Simulation summary

optB88-vdW predicts that K2InBiI6 [R-3] (remark: doubtful: it includes the strain energy of another functional's geometry) has a formation energy of -1.19 eV per atom.